Calculated properties

Task: estimate the r2SCAN meta-GGA result for Be in an interstitial position in hexagonal hafnium (#194).
Answer: magnetic moment of Be 0 μB, relaxation volume 12.9 Å³ and shortest Be-Hf distance 2.35 Å

Task: estimate the r2SCAN meta-GGA result for interstitial Be in amorphous MoN (initially placed in the largest voids and relaxed, averaged over sites) (remark: a learned potential made the glass).
Answer: magnetic moment of Be (at the easiest hop's saddle) 0 μB and distance from Be to its nearest atom (at the easiest hop's saddle) 1.57 Å

Q: What does r2SCAN meta-GGA give for interstitial Be in amorphous W39Si23N38 (initially placed in the largest voids and relaxed, averaged over sites) (remark: a learned potential made the glass)?
A: The magnetic moment of Be (at rest) is 0 μB and the distance from Be to its nearest atom (at rest) is 1.67 Å.

Task: estimate the r2SCAN meta-GGA result for an extra Be atom in amorphous W4N (relaxed from the largest voids, mean over sites) (remark: a learned potential made the glass).
Answer: magnetic moment of Be (at rest) 0 μB and distance from Be to its nearest atom (at rest) 1.66 Å